LAK on r2SCAN geometries predicts that an O atom (bonded to 1 In, 1 Ga and 1 Zn; 3.92 Å from the defect) at an O vacancy holding one H (charge -1; as H on metal; the missing O was bonded to 2 In and 2 Zn; nearest metals Zn at 1.7 Å, Zn at 1.9 Å, In at 2.4 Å, Zn at 2.5 Å and Ga at 3.2 Å) in amorphous In-Ga-Zn oxide (In:Ga:Zn = 3:1:1) (remark: such values missed their lab check; a learned potential made the glass; it may ionize in a larger cell; metals trap two of the electrons, and in HSE06 such forms are almost never as stable as charge +1; includes a lasting rearrangement of the glass) has a nuclear quadrupole coupling constant C_Q of ¹⁷O of -3.59 MHz.

r2SCAN predicts that an O atom (bonded to 1 Ga and 2 Zn at 1.86 to 1.95 Å) in amorphous ternary oxide containing gallium and zinc in a mole ratio of 1 to 2 (defect-free, quenched sample 4) (remark: such values missed their lab check; a learned potential made the glass) has a nuclear quadrupole coupling constant C_Q of ¹⁷O of 4.33 MHz and an EFG tensor asymmetry of 0.41.

HSE06 on r2SCAN geometries gives an O atom (bonded to 3 In and 1 Ga; to 2 In and 1 Ga without the defect; 3.05 Å from the defect) at an O vacancy with one H 3.4 Å away (charge -1; as H on metal; the missing O was bonded to 3 In and 1 Ga; the metals nearest to the vacant site are In at 1.5 Å, In at 2.0 Å, Ga at 2.2 Å, In at 3.3 Å and Ga at 3.6 Å) in amorphous In-Ga oxide (In:Ga = 1:1) (remark: such values missed their lab check; a learned potential made the glass; metals trap two of the electrons, and in HSE06 such forms are almost never as stable as charge +1) a nuclear quadrupole coupling constant C_Q of ¹⁷O of -2.18 MHz.

HSE06 on r2SCAN geometries gives an O atom (bonded to 2 In and 1 Ga at 1.87 to 2.23 Å) in amorphous ternary oxide containing indium and gallium in a mole ratio of 2 to 1 (defect-free, quenched sample 7) (remark: such values missed their lab check; a learned potential made the glass) a nuclear quadrupole coupling constant C_Q of ¹⁷O of 4.85 MHz.

HSE06 on r2SCAN geometries gives an O atom (bonded to 2 In and 2 Zn; 2.63 Å from the defect) at interstitial H (charge -1; as H on metal; nearest metals Zn at 1.7 Å, In at 1.9 Å, Zn at 2.2 Å, Zn at 3.3 Å and Zn at 3.3 Å) in amorphous indium gallium zinc oxide with an atomic ratio of In:Ga:Zn = 5:1:6 (remark: such values missed their lab check; a learned potential made the glass; usually not the lowest form at this charge) a nuclear quadrupole coupling constant C_Q of ¹⁷O of 2.30 MHz.

HSE06 on r2SCAN geometries gives an O atom (bonded to 1 In, 1 Ga and 2 Zn at 1.88 to 2.31 Å) in amorphous indium gallium zinc oxide with an atomic ratio of In:Ga:Zn = 2:1:3 (defect-free, quenched sample 4) (remark: such values missed their lab check; a learned potential made the glass) a nuclear quadrupole coupling constant C_Q of ¹⁷O of 1.87 MHz.

r2SCAN gives an O atom (bonded to 3 Ga at 1.83 to 2.01 Å) (the highest in coupling of 5 such) in non-crystalline Ga2O3 (defect-free, quenched sample 6) (remark: such values missed their lab check; a learned potential made the glass) a nuclear quadrupole coupling constant C_Q of ¹⁷O of 6.32 MHz and an EFG tensor asymmetry of 0.33.

r2SCAN predicts that an O atom (bonded to 1 In, 1 Ga and 1 Zn; 3.07 Å from the defect) at an O vacancy (charge 0; the missing O was bonded to 1 In and 2 Zn; nearest metals Zn at 1.6 Å, Zn at 1.6 Å, In at 2.1 Å, Zn at 2.8 Å and In at 3.0 Å) in amorphous indium gallium zinc oxide with an atomic ratio of In:Ga:Zn = 1:1:2 (remark: such values missed their lab check; a learned potential made the glass) has a nuclear quadrupole coupling constant C_Q of ¹⁷O of 5.07 MHz and an EFG tensor asymmetry of 0.25.

r2SCAN gives an O atom (bonded to 2 In and 2 Ga at 1.87 to 2.47 Å) in amorphous indium gallium zinc oxide with an atomic ratio of In:Ga:Zn = 2:3:1 (defect-free, quenched sample 8) (remark: such values missed their lab check; a learned potential made the glass) a nuclear quadrupole coupling constant C_Q of ¹⁷O of -3.81 MHz and an EFG tensor asymmetry of 0.84.

LAK on r2SCAN geometries gives an O atom (bonded to 1 Ga and 3 Zn; 2.70 Å from the defect) at an O vacancy holding one H (charge +1; as H on metal; the missing O was bonded to 1 Ga and 2 Zn; nearest metals Ga at 1.7 Å, Zn at 1.9 Å, Zn at 2.1 Å, Ga at 3.2 Å and Zn at 3.2 Å) in amorphous Ga-Zn oxide (Ga:Zn = 1:5) (remark: such values missed their lab check; a learned potential made the glass) a nuclear quadrupole coupling constant C_Q of ¹⁷O of 3.48 MHz.

r2SCAN gives an O atom (bonded to 4 In; 2.47 Å from the defect) at interstitial H (charge -1; as a hydroxyl; nearest metals Zn at 2.4 Å, In at 2.5 Å, Zn at 2.8 Å, Zn at 2.8 Å and Zn at 2.9 Å) in amorphous In-Zn oxide (In:Zn = 2:1) (remark: such values missed their lab check; a learned potential made the glass; it may ionize in a larger cell; metals trap two of the electrons, and in HSE06 such forms are almost never as stable as charge +1; includes a lasting rearrangement of the glass) a nuclear quadrupole coupling constant C_Q of ¹⁷O of 3.20 MHz and an EFG tensor asymmetry of 0.43.

r2SCAN gives an O atom (bonded to 3 Ga; 3.03 Å from the defect) at interstitial H (charge -1; as a hydroxyl; nearest metals Ga at 2.4 Å, Zn at 2.5 Å, Zn at 2.6 Å, Zn at 2.6 Å and Ga at 2.7 Å) in amorphous ternary oxide containing gallium and zinc in a mole ratio of 2 to 1 (remark: such values missed their lab check; a learned potential made the glass; metals trap two of the electrons; includes a lasting rearrangement of the glass) a nuclear quadrupole coupling constant C_Q of ¹⁷O of 5.72 MHz and an EFG tensor asymmetry of 0.25.

LAK on r2SCAN geometries predicts that an O atom (bonded to 2 In and 2 Ga; 3.48 Å from the defect) at interstitial H (charge -1; as a hydroxyl; nearest metals Ga at 2.2 Å, Ga at 2.3 Å, Ga at 2.3 Å, Ga at 2.6 Å and Ga at 2.7 Å) in amorphous ternary oxide containing indium and gallium in a mole ratio of 1 to 5 (remark: such values missed their lab check; a learned potential made the glass; metals trap two of the electrons, and in HSE06 such forms are almost never as stable as charge +1; includes a lasting rearrangement of the glass) has a nuclear quadrupole coupling constant C_Q of ¹⁷O of 1.25 MHz.

HSE06 on r2SCAN geometries gives an O atom (bonded to 3 Ga at 1.82 to 1.95 Å) (the higher in coupling of 2 such) in amorphous Ga-Zn oxide (Ga:Zn = 5:1) (defect-free, quenched sample 3) (remark: such values missed their lab check; a learned potential made the glass) a nuclear quadrupole coupling constant C_Q of ¹⁷O of 6.25 MHz.

HSE06 on r2SCAN geometries gives an O atom (bonded to 1 In and 3 Zn; 2.75 Å from the defect) at an O vacancy holding two H (charge +2; as one H on metal and a hydroxyl; the missing O was bonded to 3 In and 1 Zn; nearest metals Zn at 1.7 Å, In at 2.0 Å, In at 2.6 Å, In at 3.0 Å and In at 3.6 Å) in amorphous In-Zn oxide (In:Zn = 1:3) (remark: such values missed their lab check; a learned potential made the glass) a nuclear quadrupole coupling constant C_Q of ¹⁷O of 3.56 MHz.

HSE06 on r2SCAN geometries gives an O atom (bonded to 3 Ga; 3.18 Å from the defect) at an O vacancy with two H 3.5 and 4.1 Å away (charge 0; as two H on metals; the missing O was bonded to 1 In and 2 Ga; the metals nearest to the vacant site are Ga at 2.0 Å, In at 2.0 Å, Ga at 2.3 Å, In at 3.0 Å and In at 3.5 Å) in amorphous In-Ga oxide (In:Ga = 1:2) (remark: such values missed their lab check; a learned potential made the glass) a nuclear quadrupole coupling constant C_Q of ¹⁷O of 6.53 MHz.

LAK on r2SCAN geometries predicts that an O atom (bonded to 2 In and 1 Ga; 3.41 Å from the defect) at an O vacancy holding two H (charge +2; as one H on metal and a hydroxyl; the missing O was bonded to 2 In, 1 Ga and 1 Zn; nearest metals Zn at 2.0 Å, In at 2.2 Å, In at 2.3 Å, Ga at 2.5 Å and In at 3.4 Å) in amorphous indium gallium zinc oxide with an atomic ratio of In:Ga:Zn = 1:2:1 (remark: such values missed their lab check; a learned potential made the glass) has a nuclear quadrupole coupling constant C_Q of ¹⁷O of 4.47 MHz.

LAK on r2SCAN geometries gives an O atom (bonded to 3 In and 1 Ga; 3.10 Å from the defect) at an O vacancy (charge 0; the missing O was bonded to 2 Ga and 1 Zn; nearest metals Ga at 1.5 Å, Ga at 1.7 Å, Zn at 2.1 Å, Ga at 3.2 Å and In at 3.5 Å) in amorphous indium gallium zinc oxide with an atomic ratio of In:Ga:Zn = 10:1:1 (remark: such values missed their lab check; a learned potential made the glass; it may ionize in a larger cell) a nuclear quadrupole coupling constant C_Q of ¹⁷O of -2.22 MHz.

r2SCAN predicts that an O atom (bonded to 2 In and 2 Zn at 1.94 to 2.17 Å) in amorphous In-Zn oxide (In:Zn = 1:1) (defect-free, quenched sample 6) (remark: such values missed their lab check; a learned potential made the glass) has a nuclear quadrupole coupling constant C_Q of ¹⁷O of 3.19 MHz and an EFG tensor asymmetry of 0.75.

LAK on r2SCAN geometries gives an O atom (bonded to 3 In and 1 Ga; 3.80 Å from the defect) at an O vacancy (charge 0; the missing O was bonded to 2 In and 1 Ga; nearest metals In at 1.5 Å, In at 2.0 Å, Ga at 2.1 Å, Ga at 3.2 Å and Zn at 3.4 Å) in amorphous In-Ga-Zn oxide (In:Ga:Zn = 2:1:2) (remark: such values missed their lab check; a learned potential made the glass) a nuclear quadrupole coupling constant C_Q of ¹⁷O of 1.37 MHz.

LAK on r2SCAN geometries gives an O atom (bonded to 1 In and 2 Ga; 3.52 Å from the defect) at an O vacancy (charge +2; the missing O was bonded to 2 Ga and 2 Zn; nearest metals Ga at 2.1 Å, Zn at 2.2 Å, Zn at 2.3 Å, Ga at 2.4 Å and In at 3.4 Å) in amorphous phase of InGaZnO4 (3 K/ps quench) (remark: such values missed their lab check; a learned potential made the glass) a nuclear quadrupole coupling constant C_Q of ¹⁷O of 4.83 MHz.

HSE06 on r2SCAN geometries predicts that an O atom (bonded to 2 Ga and 2 Zn; 3.75 Å from the defect) at interstitial H (charge +1; as a hydroxyl; nearest metals Ga at 2.3 Å, Zn at 2.4 Å, Zn at 2.5 Å, Ga at 2.7 Å and Ga at 2.8 Å) in amorphous ternary oxide containing gallium and zinc in a mole ratio of 1 to 1 (remark: such values missed their lab check; a learned potential made the glass; the sign means little, as η is near 1) has a nuclear quadrupole coupling constant C_Q of ¹⁷O of -3.75 MHz.

r2SCAN gives an O atom (bonded to 3 In and 1 Zn; 3.98 Å from the defect) (the higher in coupling of 2 such) at interstitial H (charge +1; as a hydroxyl; nearest metals In at 2.6 Å, In at 2.7 Å, In at 2.7 Å, In at 2.8 Å and In at 2.8 Å) in amorphous ternary oxide containing indium and zinc in a mole ratio of 5 to 1 (remark: such values missed their lab check; a learned potential made the glass) a nuclear quadrupole coupling constant C_Q of ¹⁷O of 4.10 MHz and an EFG tensor asymmetry of 0.60.

r2SCAN gives an O atom (bonded to 1 In and 3 Zn; 3.70 Å from the defect) at interstitial H (charge +1; as a hydroxyl; nearest metals Ga at 2.5 Å, Zn at 2.6 Å, In at 3.0 Å, Zn at 3.0 Å and Zn at 3.1 Å) in amorphous In-Ga-Zn oxide (In:Ga:Zn = 1:3:6) (remark: such values missed their lab check; a learned potential made the glass) a nuclear quadrupole coupling constant C_Q of ¹⁷O of 1.07 MHz and an EFG tensor asymmetry of 0.39.

r2SCAN predicts that an O atom (bonded to 1 In, 2 Ga and 1 Zn; 3.23 Å from the defect) at an O vacancy holding one H (charge +1; as H on metal; the missing O was bonded to 3 Ga; nearest metals Ga at 1.7 Å, Ga at 1.9 Å, Ga at 2.4 Å, Ga at 3.6 Å and Ga at 3.8 Å) in amorphous In-Ga-Zn oxide (In:Ga:Zn = 1:4:1) (remark: such values missed their lab check; a learned potential made the glass) has a nuclear quadrupole coupling constant C_Q of ¹⁷O of 2.90 MHz and an EFG tensor asymmetry of 0.13.

LAK on r2SCAN geometries predicts that an O atom (bonded to 4 In; 3.85 Å from the defect) at interstitial H (charge +1; as a hydroxyl; nearest metals Ga at 2.4 Å, In at 2.6 Å, Ga at 2.7 Å, Ga at 3.1 Å and Ga at 3.2 Å) in amorphous indium gallium zinc oxide with an atomic ratio of In:Ga:Zn = 3:2:1 (remark: such values missed their lab check; a learned potential made the glass; includes a lasting rearrangement of the glass) has a nuclear quadrupole coupling constant C_Q of ¹⁷O of 2.03 MHz.

r2SCAN predicts that an O atom (bonded to 1 In and 3 Zn at 1.94 to 2.16 Å) in amorphous ternary oxide containing indium and zinc in a mole ratio of 1 to 2 (defect-free, quenched sample 3) (remark: such values missed their lab check; a learned potential made the glass) has a nuclear quadrupole coupling constant C_Q of ¹⁷O of -1.14 MHz and an EFG tensor asymmetry of 0.63.